Crystal & Symmetry & Method & Minimum principal strain per unit electric field along the polar axis [pC/N] & Highest piezoelectric coupling k² for thickness-shear vibration [%] & Largest transverse piezoelectric stress coefficient e31,f of a film clamped in plane [C/m2] & (e31,f²/ε)_max [GPa] \\
\hline
rhombohedral barium titanium oxide & - & DFT-PBEsol & 6.2 & 74.4 & 12.04 & 95.2 \\
rhombohedral Na2BiCuCl6 & R3, no. 146 & DFT-r2SCAN & -2.3 & 2.4 & 0.12 & 0.2 \\